| Formula | Space group | Functional | Average of the 8 shortest interatomic distances from the Zn site [Å] |
|---|---|---|---|
| Zn2MnWO6 | P21/c | GGA-PBEsol | 2.382 |
| Mg3ZnGe8O20 | Pm | r2SCAN meta-GGA | 2.383 |